r²SCAN gives a N dopant on an As site complexed with antisite Ga on the As sublattice in zinc-blende AsGa (charge -1, Cs symmetry, local vibrational mode: the 2nd highest of 3) (remark: the cell may be too small) a KE(defect N)/KE(mode) of 0.94 and an angle between ⟨110⟩ and the displacement of the defect N atom of 1 degrees.

r²SCAN predicts that a Si dopant on a Ga site complexed with a Li dopant on a Ga site in monoclinic Ga2O3 (charge -1, at a 4-fold site of Ga and a 6-fold site of Ga, C1 symmetry, local vibrational mode: the 3rd highest of 4, mainly a stretch of O-Si) has a modal KE fraction (O neighbour, 1.65 Å from defect Si) of 0.53, a KE(defect Si)/KE(mode) of 0.27 and a modal KE fraction (O neighbour, 1.61 Å from defect Si) of 0.06.

r²SCAN gives a N dopant on an O site complexed with a N dopant on an O site in rock-salt MgO (charge +3, C2v symmetry, local vibrational mode: the highest of 2, mainly a stretch of N-N) a fractional contribution of one of the defect's two nitrogen atoms to the kinetic energy of the mode of 0.51, a fraction of the mode's kinetic energy on the other of the two defect N atoms of 0.48 and a displacement angle θ relative to ⟨110⟩ (one N of the two in the defect) of 0 degrees.

r²SCAN predicts that C on As's site next to interstitial H in cubic BAs [F-43m] (charge 0, C3v symmetry, local vibrational mode: the 4th highest of 9) has a KE(defect C)/KE(mode) of 0.49, a kinetic energy fraction of the mode localised on the largest contributor of the 3 B neighbours at 1.70 Å from the defect C of 0.13, a 2nd largest fractional contribution to the mode kinetic energy among the 3 B neighbours 1.70 Å away from the C of the defect of 0.12, a squared amplitude of the normalised mass-weighted eigenvector on a B atom 1.70 Å from the defect C, 3rd largest of 3 such values of 0.12, a squared amplitude of the normalized mass-weighted eigenvector on a B atom 1.42 Å from the defect H of 0.08 and an angle between ⟨111⟩ and the displacement of the defect C atom of 1 degrees.

r²SCAN predicts that a N self-interstitial complexed with a Ge dopant on a Ga site in wurtzite GaN [P63mc, No. 186] (charge +1, C1 but nearly Cs symmetry, local vibrational mode: the 2nd highest of 4, an asymmetric Ge-N-Ga stretch) has a KE(defect N)/KE(mode) of 0.80, a fractional contribution to the kinetic energy of the mode from one nitrogen atom located 1.34 Å from the defect nitrogen of 0.05, a squared amplitude of the normalized mass-weighted eigenvector on a Ge atom 1.81 Å from the defect N of 0.04 and an angle of the mode eigenvector to the crystallographic c axis at the defect's nitrogen atom of 37 degrees.

r²SCAN predicts that a Se dopant on a P site complexed with a C dopant on a P site in zinc-blende InP (charge 0, Cs symmetry, local vibrational mode: the 3rd highest of 3, mainly a stretch of In-C) has a KE(defect C)/KE(mode) of 0.95, a modal KE fraction (In neighbour, 2.24 Å from defect C) of 0.03 and an angle between ⟨111⟩ and the displacement of the defect C atom of 8 degrees.

r²SCAN gives a vacant Hf site complexed with a Si dopant on a Hf site in ferroelectric orthorhombic HfO2 (charge -4, C1 symmetry, local vibrational mode: the 2nd highest of 3, mainly a stretch of O-Si) a modal KE fraction (O neighbour, 1.65 Å from defect Si) of 0.53, a KE(defect Si)/KE(mode) of 0.31 and a modal KE fraction (O neighbour, 1.66 Å from defect Si) of 0.05.

r²SCAN predicts that a N dopant on an O site complexed with a Ge dopant on a Zr site in monoclinic O2Zr (charge +4, at a 3-fold site of O, C1 symmetry, local vibrational mode: the highest of 2, mainly a stretch of O-N) has a KE(defect N)/KE(mode) of 0.56, a modal KE fraction (O neighbour, 1.29 Å from defect N) of 0.39 and a modal KE fraction (O neighbour, 1.35 Å from defect N) of 0.04.

r²SCAN gives C on Al's site next to Ga on Al's site in α-Al2O3 [R-3c] (charge +3, C1 symmetry, local vibrational mode: the 2nd highest of 3) a KE(defect C)/KE(mode) of 0.74, a KE(O)/KE(mode) for O at 1.30 Å from defect C (higher ratio of 2 such atoms) of 0.13, a fraction of the mode's kinetic energy on an O atom 1.30 Å from the defect's C (smaller fraction of 2 such atoms) of 0.09 and an angle of the mode eigenvector to the crystallographic c axis at the defect's carbon atom of 88 degrees.

r²SCAN predicts that a Te dopant on an As site complexed with a Be dopant on an Al site in zinc-blende AlAs (charge 0, C3v symmetry, local vibrational mode: the only one, 2-fold degenerate) has a KE(defect Be)/KE(mode) of 0.91.

r²SCAN gives a Li interstitial defect complexed with a Mg dopant on a Zn site in B4 OZn (charge +1, Cs symmetry, local vibrational mode: the 3rd highest of 5, in a phonon gap) a KE(defect Mg)/KE(mode) of 0.39, a KE(O)/KE(mode) for O at 1.96 Å from defect Mg (higher ratio of 2 such atoms) of 0.10, a fraction of the mode's kinetic energy on a nearby Zn atom (larger contribution of 2 such atoms) of 0.09, a fraction of the mode's kinetic energy on an O atom 1.96 Å from the defect's Mg (smaller fraction of 2 such atoms) of 0.08, a squared amplitude of the normalized mass-weighted eigenvector on a nearby Zn atom (smaller value of 2 such atoms) of 0.07 and an angle of the mode eigenvector to the crystallographic c axis at the defect's magnesium atom of 86 degrees.

r²SCAN predicts that a Te dopant on a P site complexed with a N dopant on a P site in zinc-blende GaP (charge +1, Cs symmetry, local vibrational mode: the highest of 3, mainly a stretch of Ga-N) has a KE(defect N)/KE(mode) of 0.92, a squared amplitude of the normalized mass-weighted eigenvector on a Ga atom 2.01 Å from the defect N of 0.04 and an angle between ⟨111⟩ and the displacement of the defect N atom of 10 degrees.

r²SCAN gives C on S's site next to C on S's site in 2H-WS2 [P63/mmc] (2H polytype, at the measured lattice, charge -2, D3h symmetry, local vibrational mode: the 5th highest of 5, mostly of atoms other than the defect's C and C, in a phonon gap) a kinetic energy fraction of the mode localised on the largest contributor of the 3 W neighbours at 2.03 Å from the defect C of 0.27, a 2nd largest fractional contribution to the mode kinetic energy among the 3 W neighbours 2.03 Å away from the C of the defect of 0.26 and a squared amplitude of the normalised mass-weighted eigenvector on a W atom 2.03 Å from the defect C, 3rd largest of 3 such values of 0.25.